We ran r2SCAN on an In atom (bonded to 5 O and 1 H; to 6 O without the defect; 1.87 Å from the defect) at interstitial H (charge -1; as H on metal; nearest metals Zn at 1.6 Å, In at 1.9 Å, Ga at 2.5 Å, Ga at 3.0 Å and Ga at 3.4 Å) in amorphous multicomponent oxide with In, Ga and Zn cations in a mole ratio of 1:1:2 (remark: not checked against measurements; a learned potential made the glass; usually not the lowest form at this charge; includes a lasting rearrangement of the glass; without the cell's charged background, about 0.2 eV higher per unit of positive charge; with the core hole its sign may differ) and found that its In 1s XPS binding energy shift (initial-state approximation) referenced to the mean of all In sites in the defect-free film is 0.08 eV and its initial-state chemical shift of the In 1s XPS binding energy from the same atom's defect-free value is 0.36 eV.
We ran RPBE on In_1 on Fe(100) (remark: the same calculation in r2SCAN+rVV10 missed its lab check on barriers) and found that its adatom migration barrier for hopping in the most favourable direction is 0.318 eV and its E$_{exch}$, barrier for swapping with a top-layer atom is 0.627 eV.
We ran r²SCAN+rVV10 on a bilayer of GaSe-type GaInS2 (S-In-Ga-S from the bottom) on PtSe2 with its upper layer shifted 7/12 of the cell's long diagonal from AbC CaaC stacking (sites lettered from the bottom, anions in capitals, strained to a common lattice, AbC AbbA is at 1/3) (remark: not checked against measurements) and found that its energy relative to AbC AbbA stacking is 5.42 meV per unit cell, its vdW gap d$_{vdW}$ (atomic plane to atomic plane) is 3.179 angstrom and its out-of-plane potential difference (top minus bottom, in vacuum) is 438.3 mV.
When a single W adatom on bare CoSi2(111), ending in a Si-Co-Si trilayer is calculated with r²SCAN+rVV10, the shortest adatom–Si bond length at the global-minimum site is 2.37 angstrom, the z$_{ad}$ − z$_{top}$(clean) at the lowest-energy site is 0.74 angstrom, the net Bader charge at the lowest-energy adsorption site is 0.28 e and the absolute Hirshfeld spin moment of the adatom at its most stable site is 0.00 Bohr magnetons.
We ran r2SCAN on an O atom (bonded to 3 Ga; 2.53 Å from the defect) at interstitial H (charge -1; as H on metal; nearest metals Zn at 1.6 Å, Ga at 1.8 Å, Ga at 2.4 Å, Ga at 2.8 Å and Ga at 2.9 Å) in amorphous multicomponent oxide with In, Ga and Zn cations in a mole ratio of 1:4:1 (remark: such values missed their lab check; a learned potential made the glass; usually not the lowest form at this charge; includes a lasting rearrangement of the glass) and found that its ¹⁷O QCC (C_Q) is 6.29 MHz and its asymmetry parameter η of the electric field gradient tensor is 0.22.
We ran optB88-vdW//rev-vdW-DF2 on the reaction HCl* → Cl* + H* on Ni-terminated δ-Ni2Si(100) (axes b < a < c) precovered with 2.9 PF3 per nm² (1.05 nm² cell) (remark: not checked against measurements) and found that its Δ$_{r}$E for separately adsorbed species is -0.99 eV.
When a nearest-neighbor $\mathrm{P_{In}}$–$\mathrm{P_{In}}$ pair in cubic indium phosphide (No. 216) (charge -2) is calculated with r2SCAN, the Bader charge of one In atom 3.8 Å from the defect center is 0.85 e, the Bader charge of one In atom 3.9 Å from the defect center is 0.78 e, the Bader charge of one P atom 4.0 Å from the defect center is -0.65 e, the Bader charge of one P atom 4.1 Å from the defect center is -0.65 e, the average net Bader charge of 4 indium atoms at a distance of 4.8 Å from the defect centre is 0.83 e and the Bader charge of one P atom 4.9 Å from the defect center is -0.83 e.
When the recoil ejection of SiCl from the surface of chlorine-terminated silicon (100) in the 2×1 reconstruction (one Cl at each end of every dimer) (kick 25° from the outward normal at a random open azimuth to the group SiCl as a whole, which has 3 Si-Si bonds to the surface and whose Si lies 1.94 Å below the highest atom, 1.18 nm² cell at 0 K) is calculated with PBEsol on r²SCAN geometries (remark: the same calculation in r2SCAN missed its lab check on differences between elements' cohesive energies), the frozen-fragment dissociation energy for loss of neutral SiCl is 6.16 eV.